First-principles data

Compound; Space group; Case; Theory; Result; lab value
W2MnC2; P4/mbm; -; PBE; "length of lattice vector a 5.945 angstrom; lattice parameter c 2.933 angstrom"; -
Fe₃Zn; Fm3̄m, #225; pressurized to 5 GPa; PBEsol; "length of lattice vector a 5.657 angstrom; mass per unit volume 8.547 g/cm3; mean distance to the closest neighbouring atom 2.449 angstrom; average Zn-site bond length (8 nearest neighbors) 2.449 angstrom"; -
Mn4NiSb2; I4/mcm; -; PBE; "length of lattice vector a 10.02 angstrom; lattice parameter c 4.678 angstrom"; -
WMo₃S₆Se₂; Cm, #8; under biaxial strain of +3% in the (100) plane; r2SCAN+D3(BJ); "length of lattice vector a 25.40 angstrom; b-axis lattice constant 3.297 angstrom; lattice parameter c 5.707 angstrom; mass per unit volume 5.849 g/cm3; mean distance to the closest neighbouring atom 2.442 angstrom; smallest first-neighbour distance of tungsten 2.419 angstrom"; -
MgZn₃O₄; Amm2, #38; uniaxially strained by +2% along [100]; PBEsol; "length of lattice vector a 3.329 angstrom; b-axis lattice constant 7.722 angstrom; lattice parameter c 7.719 angstrom; mass per unit volume 4.761 g/cm3; mean distance to the closest neighbouring atom 1.950 angstrom; smallest first-neighbour distance of zinc 1.944 angstrom"; -
FeNiSSe; Pmm2; +1% biaxial strain in the (001) plane; rev-vdW-DF2; "length of lattice vector a 3.711 angstrom; b-axis lattice constant 3.725 angstrom; lattice parameter c 5.038 angstrom; mass per unit volume 5.378 g/cm3; mean distance to the closest neighbouring atom 2.245 angstrom; smallest first-neighbour distance of iron 2.210 angstrom"; -
K₂ClBr; R3̄m, #166; -; PBEsol; "length of lattice vector a 4.503 angstrom; lattice parameter c 22.12 angstrom; mass per unit volume 2.482 g/cm3; mean distance to the closest neighbouring atom 3.162 angstrom; smallest first-neighbour distance of bromine 3.239 angstrom; maximum distance from Br to its first-shell neighbors 3.239 angstrom"; -
gamma-TiCu; -; -; PBEsol; "length of lattice vector a 3.075 angstrom; lattice parameter c 5.825 angstrom; mass per unit volume 6.717 g/cm3; mean distance to the closest neighbouring atom 2.562 angstrom"; "a = 3.108, c = 5.887 Å (γ, tetragonal); TiCu (amorphous): density 6.25 g/cm³"
AsRuO₃; R3m, #160; -; LDA; "length of lattice vector a 5.532 angstrom; lattice parameter c 7.057 angstrom; mass per unit volume 5.966 g/cm3; mean distance to the closest neighbouring atom 1.885 angstrom; smallest first-neighbour distance of ruthenium 1.977 angstrom; maximum distance from Ru to its first-shell neighbors 2.038 angstrom"; -
Li₆CdIn₅; P3m1, #156; under biaxial strain of -1.6% in the (0001) plane; PBEsol; "length of lattice vector a 4.659 angstrom; lattice parameter c 11.72 angstrom; mass per unit volume 5.486 g/cm3; mean distance to the closest neighbouring atom 2.843 angstrom; smallest first-neighbour distance of cadmium 2.815 angstrom; maximum distance from Cd to its first-shell neighbors 2.878 angstrom"; -
HfTi₆C₇; R3̄m, #166; pressurized to 4 GPa; PBE; "length of lattice vector a 3.087 angstrom; lattice parameter c 52.76 angstrom; mass per unit volume 6.290 g/cm3; mean distance to the closest neighbouring atom 2.175 angstrom; smallest first-neighbour distance of titanium 2.168 angstrom; maximum distance from Ti to its first-shell neighbors 2.169 angstrom"; -
Cd2MnV2O8; Cmce; -; PBE+U; "length of lattice vector a 6.492 angstrom; b-axis lattice constant 12.41 angstrom; lattice parameter c 8.773 angstrom"; -
W2SSe3; P3m1; -3.6% biaxial strain in the (0001) plane; rev-vdW-DF2; "length of lattice vector a 3.150 angstrom; lattice parameter c 13.13 angstrom; mass per unit volume 9.365 g/cm3; mean distance to the closest neighbouring atom 2.484 angstrom; smallest first-neighbour distance of tungsten 2.406 angstrom; maximum distance from W to its first-shell neighbors 2.528 angstrom"; -
CaMnSO2; P4/mmm; at 6 GPa; LDA; "length of lattice vector a 3.669 angstrom; lattice parameter c 4.538 angstrom; mass per unit volume 4.323 g/cm3; mean distance to the closest neighbouring atom 2.074 angstrom; smallest first-neighbour distance of manganese 1.835 angstrom; maximum distance from Mn to its first-shell neighbors 1.835 angstrom"; -
CaGaN; P4/nmm, #129; under biaxial strain of +1.6% in the (001) plane; PBEsol; "length of lattice vector a 3.595 angstrom; lattice parameter c 7.424 angstrom; mass per unit volume 4.285 g/cm3; mean distance to the closest neighbouring atom 2.018 angstrom; smallest first-neighbour distance of nitrogen 1.842 angstrom; maximum distance from N to its first-shell neighbors 1.842 angstrom"; "unstrained CaGaN (Z phase, filled θ-CuTi type, P4/nmm): a = 3.57, c = 7.558 Å; unstrained CaGaN (phase not stated): density 4.29 g/cm³ (tetragonal)"
MgCdSn₂Se₄; Cmmm, #65; uniaxially strained by -0.8% along [001]; PBE; "length of lattice vector a 8.331 angstrom; b-axis lattice constant 11.72 angstrom; lattice parameter c 4.112 angstrom; mass per unit volume 5.707 g/cm3; mean distance to the closest neighbouring atom 2.897 angstrom; smallest first-neighbour distance of magnesium 2.864 angstrom"; -